Simulation summary

Formula & Symmetry & Method & Result \\
\hline
hexagonal CuTi$_{5}$Sb$_{3}$ & P6$_{3}$/mcm, no. 193 & r2SCAN meta-GGA & density 7.05 g/cm³; energy above competing phases -49 meV/atom; cohesive energy 4.43 eV/atom; states at Fermi level 0.53 per eV per atom \\
rhombohedral CsFr$_{2}$Te$_{2}$ & R$\bar{3}$m, no. 166 & the RPA on the volume (on PBEsol's orbitals) & volume by the RPA 52.79 Å³ per atom \\